At the PBEsol level, the (100) surface of BaAu2GaAl [I-4m2] (8.9 Å film) shows a density of electronic states g(E) within roughly 0.2 eV on either side of the Fermi level of 0.718 states/eV per atom.

At the r²SCAN level, a two-dimensional crystal of VSnSSe₃ [Pm] (2 layers) shows a density of electronic states g(E) within roughly 0.2 eV on either side of the Fermi level of 0.341 states/eV per atom.

According to HSE06, DyCuSb₂ [P4/nmm] has a density of electronic states g(E) within roughly 0.2 eV on either side of the Fermi level of 0.795 states/eV per atom, a spin polarisation near the Fermi level of -72.35 % and a max. atomic spin moment m_s of 4.609 μ_B.

At the r²SCAN level, SrAu₂Sn₂(100) surface [P2₁/m] (9.5 Å film) (remark: doubtful) shows a density of electronic states g(E) within roughly 0.2 eV on either side of the Fermi level of 0.503 states/eV per atom.